Calculated properties

With HSE06@PBE, we obtain for a LiSbTe2(11-20) slab in P-3m1, trigonal (d_slab = 4.3 Å) a computed smallest direct gap of 1.704 eV. Calculations on cesium potassium selenide (CsKSe3) in Cm, monoclinic with PBE+D3(BJ) (remark: doubtful: it includes the strain energy of another functional's geometry) yield a formation energy of -0.82 eV per atom.